DFT results

GaScO₃ [P6₃/mmc, No. 194] | MACE-MPA-0 (machine-learned potential) | volume 11.4 Å³/atom
L11 NiCu | PBEsol | volume 10.8 Å³/atom